According to PBE, from the optical spectrum, tetragonal ZnBeCu2 (space group P4/mmm) (wavelength: 800, thickness: 10) has an intraband plasma frequency of 8.43 eV.

At the r2SCAN, from the optical spectrum level, Y2Cu2Cd (space group P4/mbm) shows an intraband plasma frequency of 4.39 eV.

According to r2SCAN+rVV10, from the optical spectrum, hexagonal YKI3 (space group P63/m) has an intraband plasma frequency of 2.01 eV.

At the r2SCAN+rVV10, from the optical spectrum level, Sc3HfSe5 (space group Cm) shows an intraband plasma frequency of 3.81 eV.

According to r2SCAN, from the optical spectrum, cubic Al16Co7Li6 (space group Fm-3m) has an intraband plasma frequency of 2.92 eV.

At the r2SCAN, from the optical spectrum level, hexagonal GaZn3Mg2 (space group P63/mmc) shows an intraband plasma frequency of 5.84 eV.

At the r2SCAN+rVV10, from the optical spectrum level, orthorhombic BiBa2Sb2 (space group Immm) shows an intraband plasma frequency of 3.69 eV.

According to PBEsol, from the optical spectrum, cubic MgLiB (space group F-43m) (wavelength: 250, thickness: 10) has an intraband plasma frequency of 6.42 eV.

At the r2SCAN, from the optical spectrum level, trigonal InPt3Sc2 (space group P-3m1) shows an intraband plasma frequency of 5.66 eV.

According to r2SCAN, from the optical spectrum, PdGa (space group Pm-3m) has an intraband plasma frequency of 7.51 eV.

At the r2SCAN+rVV10, from the optical spectrum level, hexagonal NbBiSe2 (space group P-6m2) shows an intraband plasma frequency of 4.66 eV.

At the r2SCAN, from the optical spectrum level, Rh2Si (space group Pnma) shows an intraband plasma frequency of 3.17 eV.

According to r2SCAN+rVV10, from the optical spectrum, K2AuC6 (space group P-3m1) has an intraband plasma frequency of 3.49 eV.

According to r2SCAN, from the optical spectrum, orthorhombic In4BaLi (space group Pmma) has an intraband plasma frequency of 4.33 eV.

According to r2SCAN, from the optical spectrum, hexagonal Ir2Y (space group P63/mmc) (wavelength: 633, thickness: 10) has an intraband plasma frequency of 1.80 eV.

At the r2SCAN+rVV10, from the optical spectrum level, cubic NbBaO3 shows an intraband plasma frequency of 4.71 eV.

At the r2SCAN, from the optical spectrum level, tetragonal Nb2SrKO6 (space group P4/mmm) shows an intraband plasma frequency of 3.73 eV.

According to r2SCAN+rVV10, from the optical spectrum, hexagonal AlAuTi (space group P63/mmc) has an intraband plasma frequency of 2.89 eV.

At the PBEsol, from the optical spectrum level, orthorhombic WVP2 (space group Imm2) (wavelength: 633, thickness: 10) shows an intraband plasma frequency of 4.14 eV.

According to PBEsol, from the optical spectrum, hexagonal Pt2Pd3Ba (space group P6/mmm) (wavelength: 633, thickness: 10) has an intraband plasma frequency of 4.26 eV.

According to r2SCAN, from the optical spectrum, tetragonal Lu4Se5 (space group I4/m) has an intraband plasma frequency of 4.14 eV.

According to r2SCAN, from the optical spectrum, hexagonal AlZn3Mg2 (space group P63/mmc) has an intraband plasma frequency of 5.89 eV.

According to PBEsol, from the optical spectrum, Heusler InPd2Dy (wavelength: 633, thickness: 10) has an intraband plasma frequency of 5.79 eV.

According to r2SCAN, from the optical spectrum, hexagonal Tl5Li3Sb (space group P63/mcm) has an intraband plasma frequency of 4.71 eV.